First-principles data

| crystal | symmetry | system | functional | remark | formation energy [eV] |
|---|---|---|---|---|---|
| 4H-SiC | - | neutral cobalt interstitial, pure-element reservoirs, 72-atom supercell | LDA | doubtful: it includes the strain energy of another functional's geometry | 4.26 |
| Fe2Co3Pd3 | P-4m2 | neutral vacancy on the cobalt sublattice (next to 2 Co, 4 Fe and 6 Pd), pure-element reservoirs, 32-atom supercell | PET-OMat-S (machine-learned potential) | - | 1.25 |
| MgZnS2 | Pna21 | neutral vacancy on the sulfur sublattice (site 2 of 2), pure-element reservoirs, 32-atom supercell | PET-OMat-S+D3(BJ) (machine-learned potential) | - | 4.03 |
| Ta5WC6 | C2/m | neutral vacancy on the tantalum sublattice (site 3 of 3), pure-element reservoirs, 36-atom supercell | PET-OMat-S (machine-learned potential) | - | 3.14 |
| CsRbK2Cl4 | P2/m | neutral Cl vacancy (next to 1 Cs, 3 K and 2 Rb), 32-atom cell, from the pure elements | PBEsol | - | 4.40 |
| B-Ta2O5 | - | neutral vacancy on the oxygen sublattice (site 3 of 3), Ta-rich limit, 28-atom supercell | r2SCAN | - | 2.41 |
| MgLa2Cu3Zn4 | P-4m2 | neutral vacancy on the zinc sublattice (site 2 of 3), pure-element reservoirs, 40-atom supercell | HSE06 | doubtful: it includes the strain energy of another functional's geometry | 1.04 |
| SnGe14C | P3m1 | neutral Ge vacancy (site 13 of 14), 48-atom cell, from the pure elements | r2SCAN+SOC | doubtful: it includes the strain energy of another functional's geometry | 1.26 |
| Sr5Tl3 | Fmmm | neutral hydrogen interstitial, Sr-rich limit, 32-atom supercell | PBEsol | - | -0.74 |
| Ge3Si | C2 | neutral vacancy on the germanium sublattice (site 3 of 5), Ge-rich limit, 24-atom supercell | MS1 | doubtful: it includes the strain energy of another functional's geometry | 2.33 |
| NaAsS2 | Cc | neutral arsenic-on-sodium antisite, pure-element reservoirs, 32-atom supercell | PBEsol | - | 2.97 |
| GaAlO3 | Cm | neutral gallium-on-aluminum antisite (site 1 of 3), pure-element reservoirs, 30-atom supercell | r2SCAN+D4 | - | 3.29 |